First-principles data

Calculations on GaS monolayer, free-standing, with one top-side S point vacancy and one Ga atom (as-landed position, atom supplied from below) with r2SCAN+rVV10 (remark: this method missed its lab check) yield a height relative to the layer mid-plane (negative below) of -4.20 Å.

Calculations on single Li atom on unsupported 1H-phase WSe2 monolayer with one substitutional O at an upper-face Se site (at the first-order saddle point of the penetration path) with r2SCAN+rVV10 yield a height relative to the layer mid-plane (negative below) of -0.29 Å, a Bader charge of Li of 0.80 e, a local magnetic moment on the Li atom from Hirshfeld partitioning of 0.03 μB, a total magnetization of 1 μB, a r_min(Li–W) of 2.23 Å and a r_min(Li–Se) of 2.30 Å.